1. the reaction MoH2(EtCp)2* → MoH2(cyclo[C(CH2CH2)CHCHCHCH])(EtCp)* + H* on Mo(110): r2SCAN+rVV10//rev-vdW-DF2 (remark: the same calculation in rev-vdW-DF2 missed its lab check; an adsorbate's ring lies on the surface, and has nearly left its metal; it probably has a faster way to split) activation energy from the adsorbed reactant 0.72 eV
2. stibnite Sb<sub>2</sub>S<sub>3</sub>, interstitial silicon atom, using elemental reference phases for the atomic chemical potentials: rev-vdW-DF2 with HSE06 band edges (remark: a lower state may be missing; not checked against measurements) formation energy with the Fermi level at midgap -0.16 eV, most stable charge state with the Fermi level at midgap 2 e